Simulation summary

We ran TASK on a platinum substitutional on magnesium in normal spinel magnesium aluminate (sublattice concentration 1/8) and found that its total magnetic moment per cell is 1.994 Bohr magnetons and its maximum spin magnetic moment on a single atom is 1.367 Bohr magnetons.
We ran vdW-DF-cx on a neutral Zn-on-Pt antisite in IrPt2Zn (space group Cmmm) (32-atom cell, from the pure elements) (remark: doubtful: it includes the strain energy of another functional's geometry) and found that its E_f is 0.05 eV.
When F substituting for S in Pb3SSeTe (space group C2/m) (1 in 6) is calculated with HSE06 (remark: doubtful: it includes the strain energy of another functional's geometry), the substitution energy is -1.62 eV.
When the (110) tetragonal Nb8In surface (space group I4/mmm) (6.9 Å thin film) is calculated with r²SCAN+rVV10, the surface formation energy is 2.87 J m⁻².
When Ta2Mn3Ni (space group P63/mmc) is calculated with HSE06, the electronic DOS in a window of about ±0.4 eV centered on the Fermi energy is 0.594 states/eV per atom.
We ran HSE06 on monoclinic HfZrMo4O16 (space group C2) and found that its density is 5.285 g/cm^3, its mean nearest-neighbour distance is 1.818 Å, its a-axis length is 11.36 Å, its unit-cell parameter b is 7.985 Å, its unit-cell parameter c is 7.455 Å and its β angle of the conventional unit cell is 122.3 degrees.
When hexagonal Ta3NbCr3 (space group P-6m2) is calculated with HISS, the electronic DOS in a window of about ±0.4 eV centered on the Fermi energy is 0.537 states/eV per atom and the enthalpy of mixing ΔH_mix from the P6/mmm end members Ta4Cr3 and Nb4Cr3 is -3.379 meV/atom.
When Zn substituting for Al in MnAl (space group Pm-3m) (1 in 16) is calculated with r2SCAN (remark: doubtful), the total magnetic moment per cell is 52.17 Bohr magnetons.
When a neutral Ni-on-Se antisite in a sheet of NiSe2 (36-atom cell, Se-rich) is calculated with LDA (remark: doubtful: it includes the strain energy of another functional's geometry), the E_f is 2.16 eV.
We ran EAM (force field) on Co7Ni2Cu (space group P3m1) and found that its C44 is 59.31 GPa and its Poisson's ratio (Voigt–Reuss–Hill average) is 0.329.
When a neutral vacant phosphorus site (site 2 of 6) in rhombohedral In6AlP6As (space group R3m) (42 atoms/cell) is calculated with PBEsol (remark: doubtful: it relaxed to a cell whose proportions differ from the given one's by over 8%), the total magnetic moment per cell is 0.315 Bohr magnetons and the maximum spin magnetic moment on a single atom is 0.027 Bohr magnetons.
We ran SOGGA11 on the neutral nitrogen interstitial in hexagonal Ni3InSn5 (space group P6/mmm) (27 atoms/cell) and found that its electronic DOS in a window of about ±0.4 eV centered on the Fermi energy is 0.531 states/eV per atom.